First-principles data

According to DFT (PBE), Os3Pb2Y (P6/mmm, hexagonal) (at 3 GPa) has a calculated energy band gap of 0.00 eV.
At the DFT (PBEsol) level, GeIrNi (Pmn21, orthorhombic) shows a calculated energy band gap of 0.00 eV.
At the WC level, HfMoSi (Pnma, orthorhombic) shows a calculated energy band gap of 0.00 eV.
According to DFT-LDA, VYZr2 (P3m1, trigonal) has a calculated energy band gap of 0.00 eV.
According to HSE06@PBE, TaNbO5 (C2/m) has a calculated energy band gap of 3.66 eV.
At the GLLB-SC level, rhombohedral BaO3Ti ((0001) plane strained biaxially by +3%, remaining dimensions unchanged) shows a calculated energy band gap of 4.82 eV. When unstrained BaO3Ti (tetragonal, P4mm) is measured, the band gap is 3.2 eV.
At the DFT (PBEsol) level, SiZr (F-43m, cubic) shows a calculated energy band gap of 0.00 eV. As measured, SiZr (phase not stated) has a band gap of 0 eV (metallic, no gap).
At the GW (G₀W₀@PBE) level, brucite H2MgO2 (P-3m1, trigonal) ([0001]–[1-100] shear strain: +2.25%) shows a calculated energy band gap of 7.43 eV.